r2SCAN gives Nb8CN3 (#164) a cell parameter a of 3.129 Å and a c-axis lattice parameter of 19.52 Å. r2SCAN predicts that the (100) face of RuB (#71) (8.7 Å film) has a near-Fermi-level density of states (DOS, window half-width ≈ 0.2 eV) of 0.409 states/eV per atom. PBEsol predicts that the (010) surface of Cs2AuCdO (P21/m) (4.9 Å film) has an electron affinity χ of 1.71 eV. PBEsol gives Cu2Pd3O8 (#44) (remark: doubtful: the cells may differ in a second way, such as a distortion that only some of them made, so their differences needn't come from the stated change) a G_Hill of 46.29 GPa and an aggregate Young's modulus Y (VRH) of 122.3 GPa. PBEsol predicts that the (100) face of Cu2ZnAl2 (#59) (4.1 Å film) has a surface formation energy of 1.37 J/m². r2SCAN+SOC predicts that the (100) face of SrCa2Pd2 (#127) (3.9 Å film) has a surface formation energy of 0.66 J/m². r2SCAN+rVV10 gives silicon at the selenium position in 1T-TiSe2 (1 in 18) a near-Fermi-level density of states (DOS, window half-width ≈ 0.4 eV) of 0.340 states/eV per atom. LDA gives YMoN3 (#26) (remark: doubtful: it includes the strain energy of another functional's geometry) a formation enthalpy of -1.24 eV/atom. r2SCAN gives a neutral cobalt-on-germanium antisite defect in MnCo2Ge (#123) (32-atom cell) an average outward displacement of the defect's nearest neighbors of -0.018 Å and a largest displacement magnitude among host-lattice atoms of 0.042 Å. HSE06 predicts that YGaAl2 (#123) has a near-Fermi-level density of states (DOS, window half-width ≈ 0.4 eV) of 0.299 states/eV per atom. HSE06 gives Ca2PtO4 (#55) a calculated band gap of 2.76 eV. r2SCAN+D4 predicts that the (111) face of PaO2 (#225) (12.5 Å film) has a near-Fermi-level density of states (DOS, window half-width ≈ 0.2 eV) of 0.885 states/eV per atom.